SnZr₂MoS₈ (C2/m, no. 12), neutral vacant Zr site, supercell of 24 atoms by DFT-r2SCAN → mean radial displacement of the defect's first coordination shell (positive outward) 0.032 Å, largest displacement of a host atom 0.362 Å
Zn₂NI (Pnma, no. 62) by DFT-HSE06 → E_f -0.34 eV/atom
BaCaPb (P4/nmm, no. 129) by r2SCAN+rVV10 → E_f -0.77 eV/atom
TaIrCo₄ (F-43m, no. 216), Fe at the Co position, on 1 of 16 sublattice sites by DFT-r2SCAN → electronic DOS in a window of about ±0.4 eV centered on the Fermi energy 0.922 states/eV per atom, degree of spin polarisation around EF -54.68 %, net spin magnetisation per cell 30.09 μ_B, maximum site-projected spin moment 2.858 μ_B
Li₂ZnSi(0001) surface (P6₃/mmc, no. 194), 12.2 Å thin film by r2SCAN+D3(BJ) → electronic DOS in a window of about ±0.2 eV centered on the Fermi energy 0.084 states/eV per atom
Hf2S3 (C2/m) by WC → computed E_gap 0.00 eV
La₆PdIn₂ (P-62m, no. 189) by HISS → computed E_gap 0.00 eV
HfZr3SeTe7 (Pm) by DFT-r2SCAN → electronic DOS in a window of about ±0.4 eV centered on the Fermi energy 0.202 states/eV per atom
Pt₃S₂Te₂Se₂, two-dimensional crystal by DFT (LDA) (remark: doubtful: it includes the strain energy of another functional's geometry) → mixing enthalpy ΔH_mix with respect to Pt₃S₂Se₄ and Pt₃S₂Te₄ in the same 2D structure 5.484 meV atom⁻¹
B2 NiMn (Pm-3m, no. 221), Ag at the Mn position, on 1 of 16 sublattice sites by DFT-r2SCAN → lattice constant a 2.923 Å, mean distance between the dopant and its 8 nearest neighbours 2.605 Å, volume change per atom 0.394 %
CSi₂Ge (Pmn2₁, no. 31) by WC (remark: doubtful: it includes the strain energy of another functional's geometry) → E_f 0.25 eV/atom
Hf3Pt2Se10 (C2/m) by EV93 (remark: doubtful) → direction-averaged optical dielectric constant 11.22, polarization-averaged long-wavelength refractive index 3.350
vanadium dioxide (Cmcm, no. 63) by HSEsol → maximum site-projected spin moment 1.591 μ_B
Y₄GeSnSe₂ (I-4m2, no. 119), neutral Se-on-Ge antisite defect, pure-element reservoirs, 32-atom supercell by DFT-HSE06 (remark: doubtful: it includes the strain energy of another functional's geometry) → defect formation enthalpy ΔHf -2.29 eV
ditantalum silicide (I4/mcm, no. 140), vanadium at the Si position, on 1 of 8 sublattice sites by r2SCAN+SOC → electronic DOS in a window of about ±0.4 eV centered on the Fermi energy 0.618 states/eV per atom
V₄MoMn₅(1 1 0) surface (P4/mmm, no. 123), 6.0 Å thin film by DFT-r2SCAN (remark: doubtful) → electronic DOS in a window of about ±0.2 eV centered on the Fermi energy 0.903 states/eV per atom, degree of spin polarisation around EF -11.50 %, maximum site-projected spin moment 3.221 μ_B
Pb3SSe2 (C2/c) by DFT-r2SCAN → average volume per atom 28.5 Å³ per atom
PtV₂S₆ (C2/m, no. 12), two-dimensional crystal, 2-layer slab by r2SCAN+D3(BJ) → cleavage energy Ecl 0.52 J/m^2
Pd₄Pt₅ (I4/mmm, no. 139) by DFT-PBEsol → electronic DOS in a window of about ±0.4 eV centered on the Fermi energy 1.605 states/eV per atom, isotropic shear modulus μ (Hill approximation) 66.71 GPa, aggregate Young's modulus Y (VRH) 183.9 GPa, stiffness matrix element C11 350.5 GPa, stiffness matrix element C12 183.0 GPa, stiffness matrix element C13 221.4 GPa
RuCoGaSi (F-43m) by DFT-r2SCAN → lattice constant a 5.766 Å
MgSc2Hf (R-3m), (11-20) surface, 11.1 Å film by PET-OMat-S (machine-learned potential) → surface energy γ 1.20 J/m^2
Sc₃CoIn₂ (P4/mmm, no. 123), neutral vacant Sc site (12-fold site), supercell of 24 atoms by r2SCAN+rVV10 → degree of spin polarisation around EF 11.80 %, net spin magnetisation per cell 3.362 μ_B, maximum site-projected spin moment 1.557 μ_B
ordered CaMg₁.₅Zn₀.₅ (R-3m, no. 166), Au at the Zn position, on 1 of 4 sublattice sites by DFT-r2SCAN → electronic DOS in a window of about ±0.4 eV centered on the Fermi energy 0.603 states/eV per atom
Pt₃NiAl₂ (C2/m, no. 12), Ag at the Pt position (next to 6 Al, 2 Ni and 4 Pt), on 1 of 18 sublattice sites by optB88-vdW (remark: doubtful: it includes the strain energy of another functional's geometry) → energy of substitution 1.45 eV